Simulation summary

| Crystal | Space group | System | Functional | Remark | Maximum zone-center phonon frequency (no LO-TO splitting) [cm-1] |
|---|---|---|---|---|---|
| orthorhombic RhCoW2 | Pmm2 | - | PBEsol | without LO-TO splitting | 239 |
| alpha-Al4SiC4 | - | +1.5% uniaxial strain along [11-20] | r2SCAN | without LO-TO splitting | 916 |
| rhombohedral SnNiF6 | R-3 | at 2.5 GPa | HSEsol | without LO-TO splitting | 644 |
| orthorhombic Al3BP3As | Pmm2 | - | PBEsol | without LO-TO splitting | 621 |
| GaAl3Sb4 | R3m | - | PBEsol | without LO-TO splitting | 324 |
| KGaGeS4 | I-4 | - | r²SCAN+D3(BJ) | without LO-TO splitting | 399 |
| cubic InZnCu | F-43m | on the lattice of PtZnIn | SG4 | without LO-TO splitting | 155 |
| orthorhombic Bi2GeO5 | Cmc21 | +2% biaxial strain in the (001) plane | PBEsol | without LO-TO splitting | 795 |
| orthorhombic Pb4MgS5 | Immm | - | PBEsol | without LO-TO splitting | 266 |
| LuH2Cl | R-3m | on the lattice of LuH2Br | r²SCAN+D3(BJ) | without LO-TO splitting | 1314 |
| rhombohedral FeCr3Mo2 | R-3m | +1.5% uniaxial strain along [11-20] | PET-OMat-S (machine-learned potential) | without LO-TO splitting | 370 |
| cubic BiCu3S4 | P-43m | - | LDA | without LO-TO splitting | 306 |
| tetragonal ordered Mg0.25Cd0.25Zn0.5S | P-42m | +2% biaxial strain in the (001) plane, other dimensions held | LDA | without LO-TO splitting | 346 |
| tetragonal VGeP | P4/nmm | - | r2SCAN | without LO-TO splitting | 409 |
| tetragonal SnCuLiMgS4 | I-4 | +2% biaxial strain in the (001) plane | r2SCAN | without LO-TO splitting | 373 |
| trigonal ordered Sc0.5In0.25Al0.25N | P3m1 | - | HSE06 | without LO-TO splitting | 763 |
| Nb2GeC MAX phase | - | - | PET-OMat-S (machine-learned potential) | without LO-TO splitting | 597 |
| trigonal Be5HgS3Se3 | P3m1 | - | PET-OMat-S+D3(BJ) (machine-learned potential) | without LO-TO splitting | 638 |
| tetragonal Cu3Ag2Ta | P4mm | - | MACE-MPA-0 (machine-learned potential) | without LO-TO splitting | 198 |
| tetragonal NbTl2KSe4 | I-42m | - | PBEsol | without LO-TO splitting | 311 |
| rhombohedral NbY6S12 | R-3 | - | PBEsol | without LO-TO splitting | 394 |
| rhombohedral Pb3GeS3Se | R3m | - | PET-MAD-S 1.6 (machine-learned potential) | without LO-TO splitting | 250 |
| tetragonal ZnBeGe2As4 | I-4 | -0.5% uniaxial strain along [110] | PBEsol | without LO-TO splitting | 520 |
| tetragonal Hf2Ba3O7 | I4/mmm | +1.5% biaxial strain in the (100) plane | r2SCAN | without LO-TO splitting | 641 |